{"formula": "Ba3BiAs4", "sg": "No. 71", "case": "[001] axis strained uniaxially by +2.25%", "xc": "BEEF-vdW", "remark": "doubtful", "electronic DOS in a window of about ±0.2 eV centered on the Fermi energy [states/eV per atom]": 0.341}
{"formula": "BaGe3S4", "sg": "Cmmm", "xc": "DFT-PBEsol", "lowest optical phonon frequency at Γ (imaginary shown as negative) [cm^-1]": -177.0}
{"formula": "SrCa2As2", "sg": "P-3m1", "xc": "DFT (LDA)", "formation energy from the elements [eV per atom]": -1.23}
{"formula": "VMn2", "sg": "No. 227", "xc": "RPA@PBEsol", "remark": "doubtful: it includes the strain energy of another functional's geometry", "formation energy from the elements [eV per atom]": -0.05}
{"formula": "HfMnRhCo", "sg": "F-43m", "xc": "DFT-r2SCAN", "θD^el [K]": 338.8}
{"formula": "TiMoS2Se2", "sg": "No. 156", "case": "[11-20] axis strained uniaxially by +3%", "xc": "rVV10", "electronic DOS in a window of about ±0.2 eV centered on the Fermi energy [states/eV per atom]": 0.325, "E_strain [meV/atom]": 6.794, "uniaxial stress (+ tensile, − compressive) [GPa]": 3.572}
{"formula": "UB2C", "sg": "No. 51", "xc": "PBEsol+SOC", "electronic DOS in a window of about ±0.2 eV centered on the Fermi energy [states/eV per atom]": 1.327}
{"formula": "Nb3CrAl2Ge2", "sg": "No. 156", "xc": "DFT-PBEsol", "remark": "not the ground state; without LO-TO splitting", "highest Γ-point phonon frequency [cm^-1]": 364}
{"formula": "stannic selenide (SnSe2)", "sg": "No. 166", "case": "in the unit cell of ZrSe2", "experimental value": "unstrained SnSe2 (CdI2 type, P-3m1): smallest direct gap = 1.97 eV (single crystal, 77 K, allowed direct transitions, optical absorption edge)", "xc": "rev-vdW-DF2", "remark": "doubtful: the gap is so narrow that the bands may be crossed or inverted", "calculated smallest valence-to-conduction band gap at the same k-point [eV]": 0.448}
{"formula": "FeCo4Ni3", "sg": "Pmm2", "xc": "DFT-r2SCAN", "calculated energy gap [eV]": 0.00}
{"formula": "ordered In0.25Al0.5Ga0.25Sb0.75As0.25", "sg": "No. 6", "xc": "PET-OMat-S (machine-learned potential)", "atomic volume [Å³/atom]": 30.0}
{"formula": "CuBr3", "sg": "No. 166", "case": "in the unit cell of AgBr3", "xc": "WC", "calculated energy gap [eV]": 0.00}